Simulation summary

otherwise clean GaN(11-20), reaction H2O(g) + H* → OH* + H2(g) (exchange with a surface group; the molecule's H atom bonds to the surface group's H atom, and the rest of the molecule stays on the surface) at a surface Ga atom, simulation cell of area 1.14 nm² / r2SCAN+rVV10 (remark: charges from the smooth valence density) / Bader partial charge q of the Ga reaction center in the transition state 1.55 e / Bader partial charge q of the O reaction center in the transition state -1.23 e